r2SCAN ΔSCF on r2SCAN+rVV10 geometries predicts that a surface Mo atom (bonded to 10 Mo, and to C and Co of the adsorbate; 0.1 Å above the adsorbate-free surface's top heavy atom; one of 2 alike) beside intact adsorbed CoCp2 on bare Mo(110) surface (areal coverage of 0.89 per square nanometer) (remark: its lab check passed, but had no case like this; partly dissociated, with a bond stretched by over 18%) has a core-level Mo 3d5/2 binding energy (from the Fermi level, calibrated to one measured line) of 227.89 eV, a core-level Mo 3d5/2 binding-energy shift (relative to the substrate's own line) of -0.01 eV, an initial-state part of the Mo 3d5/2 shift (relative to the substrate's own line) of 0.06 eV and a final-state (screening) part of the Mo 3d5/2 shift (relative to the substrate's own line) of -0.07 eV.